DFT results

## rhombohedral UO2F2 (R-3m), sheet, 2 layers thick
LDA+SOC results
calculated band gap: 1.82 eV